{"formula": "CaMgGe", "sg": "No. 216", "xc": "PBE", "remark": "without LO-TO splitting", "highest phonon wavenumber at q = 0 (without LO–TO splitting) [cm⁻¹]": 218}
{"formula": "HfPtS4", "case": "sheet", "xc": "PBEsol", "average nearest-neighbor distance ⟨d_NN⟩ [Å]": 2.434, "z_max − z_min of the atomic positions [Å]": 3.147, "unit-cell edge length a [Å]": 3.570, "length of lattice vector b [Å]": 11.87, "average nearest-neighbor distance around S (CN = 3) [Å]": 2.461}
{"formula": "Ir3Rh", "sg": "No. 139", "case": "(100) surface plane, d_slab = 3.8 Å", "xc": "PBEsol", "average nearest-neighbor distance ⟨d_NN⟩ [Å]": 2.572, "film thickness (nucleus to nucleus) [Å]": 2.034, "shortest nearest-neighbor distance [Å]": 2.567}
{"formula": "Si4C3Ge", "sg": "No. 25", "case": "substitutional aluminum impurity at the silicon site (AlSi) (next to 2 C), sublattice concentration 1/16", "xc": "rev-vdW-DF2", "remark": "doubtful: it includes the strain energy of another functional's geometry", "energy of substitution [eV]": -1.36}
{"formula": "Ga4AlSb5", "sg": "Imm2", "xc": "PBE", "theoretical band gap E_g [eV]": 0.00, "expt.": "Al0.2Ga0.8Sb (alloy, F-43m): band gap = 0.94 eV (300 K, cast ingot, p-type 8.6e17 to 2.8e18 cm-3, optical)"}
{"formula": "Ge11Si", "sg": "P1", "case": "neutral Li interstitial, 36-atom cell", "xc": "PBEsol", "max. displacement of host atoms [Å]": 0.091}
{"formula": "rutile vanadium dioxide", "sg": "No. 136", "xc": "LDA", "remark": "doubtful", "density of states within about 0.2 eV of the Fermi energy [states/eV per atom]": 0.804}
{"formula": "Hf2Zr3NbN6", "sg": "P2/m", "case": "neutral N vacancy (next to 2 Hf, 2 Nb and 2 Zr), 24-atom cell", "xc": "r2SCAN", "avg. 1NN radial relaxation around the defect (+ outward, − inward) [Å]": 0.015, "max. displacement of host atoms [Å]": 0.038}